Computed values

monoclinic Ga2O3, Pb substitutional on Ga (Pb_{Ga}), octahedrally coordinated Ga site, q = +1, defect density 1e20 cm⁻³, without phonon-carrier scattering, orientation-averaged | r2SCAN + T-matrix and Boltzmann transport (remark: this method missed its lab check on dopants that give free carriers; the defect's scattering is probably a little low) | phonon heat conductivity at a temperature of 200 K 20.9 W/m-K | phonon heat conductivity at a temperature of 400 K 10.7 W/m-K | phonon heat conductivity at a temperature of 600 K 7.38 W/m-K
wurtzite AlN, Ir substitutional on Al (Ir_{Al}), defect conc. 1E20/cm3, q = -1, 3 unpaired e⁻, directional avg., excl. free-carrier scattering | r2SCAN + T-matrix and Boltzmann transport (remark: this method missed its lab check on dopants that give free carriers; the defect's scattering is probably a little low; leaves out scattering by the defect's spin or reorientation) | phonon heat conductivity at a temperature of 200 K 134 W/m-K | phonon heat conductivity at a temperature of 400 K 94.7 W/m-K | phonon heat conductivity at a temperature of 600 K 71.5 W/m-K